DFT results

r2SCAN ΔSCF on r2SCAN+rVV10 geometries run on bare monoclinic HfO2(-111), surface Hf atom (bonded to 6 O, and to Cl of the adsorbate; 0.9 Å below the adsorbate-free surface's top heavy atom; one of 2 alike) beside intact adsorbed SiCl4, coverage 0.76 per nm² (remark: its lab check passed, but had no case like this; at best metastable, as a reacted form is lower; less sure for a transition metal in a compound) finished: Hf 4f7/2 relative binding energy (substrate line set to zero) = 0.15 eV, initial-state Hf 4f7/2 chemical shift referenced to the substrate signal = 0.09 eV, final-state relaxation term in BE(Hf 4f7/2) − BE(substrate Hf 4f7/2) = 0.06 eV
DD-r2SCAN run on β-Si3N4 (P63/m), As on Si's site, net spin 1 μB at charge -2 and 0 μB at charge -3 (remark: it has rearranged away from the named sites; one charge is never the lowest (negative U)) finished: generalized coordinate change ΔQ, charge states -2/-3 = 2.72 amu^½ Å, largest single-atom relaxation between charge states -2 and -3 = 0.26 Å
HSE06 on r2SCAN geometries run on cubic CTa (Fm-3m, cubic), Si interstitial migration (remark: not checked against measurements; a hybrid on so coarse a k-mesh is unreliable in a metal) finished: migration barrier in all three dimensions = 3.11 eV
r2SCAN+rVV10 run on perovskite-type SrTiO3 in which hafnium replaces 1 of the titanium atoms in 4 formula units, P1 phase, epitaxially strained in the (111) plane to match SrRuO3 (remark: not checked against measurements; for one orientation of the dopants) finished: strain energy E_strain relative to the zero-stress cell = 11.8 meV per formula unit, average in-plane stress σ_avg (> 0 for tension) = -3.1 GPa, biaxial epitaxial strain η (negative = compressive, positive = tensile) = -0.91 %
RPBE ΔSCF on r2SCAN+rVV10 geometries run on pristine Ru(0001), N atom (bonded to 2 H and C, and to Ru of the surface) of intact adsorbed MeNH2, adsorbate coverage of 0.99 per nm² (remark: its lab check passed, but had no case like this) finished: BE(N 1s) relative to the Fermi edge with single-line experimental calibration = 399.83 eV
r2SCAN run on polar orthorhombic (Pca21) ZrO2 with La on 6.25% of the cation sites, Ce on 3.12% of the cation sites and compensating vacancies on 1.56% of the O sites, stress-free, one quasi-random Zr29La2CeO63 cell finished: orientationally averaged static dielectric constant, clamped cell = 28.1, static dielectric constant for E ∥ a (long axis), clamped cell = 23.3, constant-strain static dielectric constant, b-axis component = 29.3, ε_33^S (static, polar axis c) = 31.6
r2SCAN run on O at the coincidence interface of Ir(111) with Ta-terminated WC-type TaN(0001), one solute atom per 1.02 nm², matched at 16:13 surface cells, rotated by 13.9°, TaN strained by 2.7% and 2.7% (remark: this method missed its lab check; an idealized interface, with no sites tried inside the TaN; the host has moments that may be an artifact; the conductor would break within itself first) finished: Rice-Wang ΔW_sep per solute, solute retained on the cleaved Ir surface (< 0 embrittling) = 0.79 eV, W_sep(segregated) − W_sep(clean), solute on the Ir free surface = 0.12 J/m2
optB88-vdW//rev-vdW-DF2 run on NH adsorbed on Co/Si-terminated CoSi(100), A = 1.17 nm² (remark: not checked against measurements; the surface itself rearranges) finished: average formation energy per adsorbate with respect to NH3 and H2 gases, 17.9 adsorbates/nm² = 0.50 eV, average formation energy per adsorbate with respect to NH3 and H2 gases, 20.5 adsorbates/nm² = 0.60 eV
HSE06 run on Si, interstitial Co atom (Co_i), charge +1, spin 1, about Td symmetry, nucleus: Co with 10 Si at 2.42 to 2.74 Å, part of the defect and with the most spin (remark: not checked against measurements) finished: quadrupolar coupling constant C_Q of ⁵⁹Co = 0.00 MHz
ωB97M-V//ωB97X-D3(BJ) run on the gas-phase dissociative electron attachment e⁻ + TiCp(NH2) → Ti(NH2)⁻ + Cp (remark: not checked against measurements) finished: 0 K thermochemical threshold energy = 3.66 eV
ωB97M-V/SMD//B3LYP-D4 with 12 explicit outer waters plus a DLPNO-CCSD(T) correction found without them run on the aqueous equilibrium [SnCl2(OH)2(H2O)2] ⇌ [SnCl2(OH)3(H2O)]⁻ + H⁺ (remark: the same calculation in ωB97M-V/SMD missed its lab check; the method's mean absolute error on like measurements is 1.9 log units) finished: acid ionization constant (pK_a) at 25 °C = 2.6
HSE06 run on Pd3Be (Cmcm), r2SCAN structure, axes a < c < b finished: resistivity–mean free path product for transport along a, constant-λ approximation = 9.80 ×10⁻¹⁶ Ω m², ρλ along the b axis at constant λ = 12.5 ×10⁻¹⁶ Ω m², resistivity–mean free path product for transport along c, constant-λ approximation = 14.5 ×10⁻¹⁶ Ω m², resistivity-mean free path product ρλ in the constant-λ approximation (from the orientationally averaged conductivity) = 12.0 ×10⁻¹⁶ Ω m²